compound  space group  system  method  remark  initial-state Al 2p binding-energy shift from the perfect crystal (one atom 2.0 Å from the defect's centre) [eV]  initial-state Al 2p binding-energy shift from the perfect crystal (one atom 2.8 Å from the defect's centre) [eV]  initial-state Al 2p binding-energy shift from the perfect crystal (one atom 3.4 Å from the defect's centre) [eV]  initial-state Al 2p binding-energy shift from the perfect crystal (one atom 4.3 Å from the defect's centre) [eV]
α-aluminium oxide  R-3c  complex of yttrium at the aluminum position and a vacancy on the oxygen sublattice, charge +2  r2SCAN  such values missed their lab check, which had only other elements  0.88  0.47  0.91  0.74